According to r2SCAN, a neutral Zn vacancy (next to 1 Ta, 5 Zn and 8 Zr) in Zr5TaZn4 in P4/mmm (40-atom cell) has a density of states within about 0.4 eV of the Fermi level of 0.751 states/eV per atom.
At the HSE06 level, the point defect C_i (q = 0) in BaMg2InGa in #107 (25-atom cell) shows a density of states within about 0.4 eV of the Fermi level of 0.413 states/eV per atom.